First-principles data

At the rev-vdW-DF2 level, a 2-atom Mo cluster on Si(100)-(2×1), with one H on each dimer atom (lowest form found, including any reaction with the surface) (remark: the same calculation in r2SCAN+rVV10 missed its lab check; it reacts with the surface, and a lower structure may well be missing) shows a formation energy per atom relative to the bulk metal of 2.75 eV and an energy released per atom on forming the adsorbed cluster from free gas-phase atoms (positive if exothermic) of 4.01 eV.